Calculations on a single Cu adatom on one layer of pseudomorphic Cu on Pt(111) with r2SCAN+rVV10 (remark: the program warned about an electronic state; the added element's arrangement is assumed) yield a d_min(adatom–Cu) at the lowest-energy adsorption site of 2.34 angstrom, a Δz from the clean surface's topmost atom, at the most stable binding site of 1.62 angstrom, a Bader charge in the ground-state adsorption site of -0.03 e and a size of the adatom's Hirshfeld spin moment at its lowest-energy binding site of 0.00 μ_B.